Al1 B1 Ga2 N4 [P-42m], +0.75% shear deformation between [100] and [001] by PET-OMat-S (machine-learned potential) -> E_strain 0.284 meV/atom, shear stress σs 1.291 GPa
Cd3 S1 Te4 Zn2 [Cm], -3.6% isotropic strain within the (010) plane by DFT (PBEsol) -> E_strain 19.61 meV/atom, avg. in-plane stress (+ = tension) -2.946 GPa
Pb5 S1 Se3 Te1 [I4mm], uniaxially strained by -0.75% along [001] by DFT (r2SCAN) -> E_strain 0.284 meV/atom, uniaxial stress (tension positive) -0.411 GPa
Ba4 S2 Se1 Te1 [Pmmm], uniaxially strained by +0.5% along [001] by DFT (PBEsol) -> E_strain 0.131 meV/atom, uniaxial stress (tension positive) 0.239 GPa
As3 Ga2 In2 Sb1 [P3m1], biaxially strained by +1% in the (0001) plane, cell otherwise fixed by DFT (r2SCAN) -> E_strain 2.249 meV/atom, avg. in-plane stress (+ = tension) 1.292 GPa
InGa4Sb5 [R3m], +2.4% biaxial strain in the (0001) plane by DFT (PBEsol) -> E_strain 10.25 meV/atom, avg. in-plane stress (+ = tension) 2.248 GPa
Cd1 Mg2 S2 Se4 Zn3 [P1], -3% isotropic strain within the (100) plane by DFT (PBEsol) -> E_strain 14.27 meV/atom, avg. in-plane stress (+ = tension) -3.348 GPa
Si3GeC6 [Cm], -1.5% biaxial strain in the (100) plane by DFT (PBEsol) -> E_strain 7.048 meV/atom, avg. in-plane stress (+ = tension) -7.682 GPa
Sn3GeSi [R3m], +5.4% shear strain between [1-100] and [0001] by MACE-MPA-0 (machine-learned potential) -> E_strain 3.192 meV/atom, shear stress σs 0.631 GPa
ordered In0.5Al0.5N [P3m1], +0.5% isotropic strain within the (11-20) plane by DFT (PBEsol) -> E_strain 0.610 meV/atom, avg. in-plane stress (+ = tension) 1.569 GPa
D022 VNi3, uniaxially strained by +0.8% along [001] by MEAM (force field) -> E_strain 0.623 meV/atom, uniaxial stress (tension positive) 2.135 GPa
Bi1 Ga1 O3 [Pcca], -0.75% isotropic strain within the (010) plane by DFT (r2SCAN) -> E_strain 0.616 meV/atom, avg. in-plane stress (+ = tension) -0.956 GPa
Li2 Na2 O4 Sn1 [C2/m], uniaxially strained by -1.5% along [100] by DFT (PBEsol) -> E_strain 0.903 meV/atom, uniaxial stress (tension positive) -1.561 GPa
Cs1 H1 O1 [Cmc21], biaxially strained by +3% in the (001) plane, cell otherwise fixed by DFT (r2SCAN) -> E_strain 4.421 meV/atom, avg. in-plane stress (+ = tension) 1.155 GPa
ordered Mg0.75Zn0.25O [Pm-3m], biaxially strained by +2% in the (001) plane, cell otherwise fixed by rigid-ion Morse (force field) -> E_strain 8.792 meV/atom, avg. in-plane stress (+ = tension) 7.020 GPa
Bi2 O1 S2 [P4/nmm], +1% isotropic strain within the (001) plane by rVV10 -> E_strain 2.289 meV/atom, avg. in-plane stress (+ = tension) 1.590 GPa